We ran hybrid DFT (HSE06) on GeReO4 [No. 14] and found that its computed direct band gap is 2.01 eV, its density is 8.71 g/cc and its formation energy ΔE_cp relative to the most competing phases is 66 meV/atom.

We ran r²SCAN+rVV10 on AlBiSe2F4 [No. 1] and found that its cell volume per atom is 18.3 Å³/atom.

When IrTa2Si [No. 86] is calculated with a learned potential, on a structure that the potential relaxed and DFT didn't, the MLIP-relaxed volume (no DFT relaxation) is 15.61 Å³/atom, the E_f (MLIP energy and geometry, not DFT-relaxed) is -0.624 eV/atom and the MLIP energy above competing phases (MLIP-relaxed structure, no DFT relaxation) is 90 meV/atom.

When TaNi2Si [No. 31] is calculated with DFT (r2SCAN), the E_form is -0.55 eV/atom.